DFT results

Calculations on L10 PtZn [P4/mmm] with MACE-MPA-0 (machine-learned potential) yield a formation energy of -0.57 eV atom⁻¹.

With DFT-PBEsol, we obtain for the (010) surface of LiAgTa2Te6 [C2/m] (7.3 Å film) a surface formation energy of 0.66 J/m^2.